{"formula": "Hf4Ti2Al3C3", "sg": "C2/c", "case": "neutral Al-on-Ti antisite, 24-atom cell", "xc": "vdW-DF3-opt1", "near-Fermi-level density of states (DOS, window half-width ≈ 0.4 eV) [states/eV per atom]": 0.407}